monoclinic BIn5N6 (Cm) by PBE => formation enthalpy -0.02 eV/atom
trigonal CGePb2 (P3m1) by PBEsol => electronic density of states near the Fermi level (within about 0.2 eV) 0.366 states/eV per atom
trigonal Ir3ReRu4 (P3m1), -3% biaxial strain in the (11-20) plane by PBEsol => theoretical VBM–CBM gap 0.00 eV
trigonal AsGaInSb (P3m1) by RPBE => theoretical VBM–CBM gap 0.00 eV
orthorhombic BCCr2Pt (Cmcm) by PBE => volume per atom 10.1 Å^3/atom
tetragonal Co2NbRu (P4/mmm) by PET-OMat-S (machine-learned potential) => C44 150.8 GPa, ν_VRH 0.282, aggregate compressional wave velocity VP 6.162 km/s, polycrystalline transverse sound velocity 3.396 km/s, Debye temperature from elastic wave velocities 478.6 K
tetragonal GaLi5N2Te (P4/mmm) by LDA => volume per atom 14.8 Å^3/atom
tetragonal HfS8Zr3 (I-42m), at 1 GPa by r2SCAN => directionally averaged hole effective mass (harmonic mean) 0.511 mₑ